compound; symmetry; method; AFQMC correction to E_coh [eV per atom]
CaZnF4; Cmc21; AFQMC on cohesion (against r2SCAN); -0.09
AlSe; R3m; AFQMC on cohesion (against r2SCAN+rVV10); -0.05